Computed values

In2Al3GaSe4S2, sheet | DFT (r2SCAN) | enthalpy of mixing from the two-dimensional end members InGa2Se2S and InAl2Se2S of the same structure type: -5.310 meV per atom